* ordered Ta0.5Nb0.5C (10-12) (#194): r2SCAN surface energy 2.60 J/m²
* AgBr2 (111) (#129): r2SCAN+rVV10 surface energy 0.32 J/m²
* Ba6Mg23Si (Fm-3m), (331) surface: r2SCAN surface energy 0.62 J/m²
* Cu3AlS4 (112) (#121): r2SCAN surface energy 0.63 J/m²
* tetragonal FeSi2 (111): r2SCAN surface energy 1.94 J/m²
* MgHgSn2P4 (I-4), (103) surface: r2SCAN+rVV10 (remark: may be polar) surface energy 0.85 J/m²
* Mg2Re4Si5 (121) (#72): r2SCAN surface energy 1.72 J/m²
* BaLaFeO4 (100) (#107): r2SCAN+U surface energy 1.00 J/m²
* Sc2MgAl5 (112) (#123): r2SCAN+rVV10 surface energy 1.53 J/m²
* K2CdZn2GeTe6 (11-1) (#15): r2SCAN surface energy 0.25 J/m²
* VH2 (101) (#139): r2SCAN surface energy 1.01 J/m²
* Rb2Cu3Se3 (111) (#63): r2SCAN+rVV10 surface energy 0.33 J/m²